Gd3Ni2Pb (P21/m) by r2SCAN => ρ 9.19 g/cm^3, E_compound − E_competing phases 40 meV/atom, cohesive energy (E_coh) 4.48 eV atom⁻¹, total DOS at the Fermi energy 0.66 per eV per atom
AgCrGe2 (P4/mmm, no. 123) by r2SCAN => ρ 7.75 g/cm^3, E_compound − E_competing phases 102 meV/atom, cohesive energy (E_coh) 3.43 eV atom⁻¹, total DOS at the Fermi energy 0.26 per eV per atom
Al4CN2O (Pmn2_1, no. 31) by r2SCAN => ρ 3.16 g/cm^3, E_compound − E_competing phases 47 meV/atom, cohesive energy (E_coh) 5.82 eV atom⁻¹
H3Mg4NO8Si2 (Cm, no. 8) by r2SCAN+rVV10 => ρ 2.15 g/cm^3, E_compound − E_competing phases 101 meV/atom, cohesive energy (E_coh) 5.27 eV atom⁻¹